Q: What does r2SCAN+rVV10 give for the reaction O-H* + GeCl4 + NMe3 → O-GeCl3* + NMe3·HCl (first ligand exchange) on α-cristobalite SiO₂(101) slab with 4.9 single Si–OH groups per square nanometer of surface (1.63 nm² supercell) (remark: not checked against measurements)?
A: The co-adsorption energy of both molecules before reaction (negative if bound) is -1.42 eV, the reaction energy (from the separated reactants to the separated products) is -0.57 eV, the reaction energy (from the separated reactants to the separated products, at the best site found) is -0.78 eV, the reaction energy (from the separated reactants to the adsorbed products, before desorption) is -1.84 eV and the desorption energy of the gaseous product is 1.27 eV.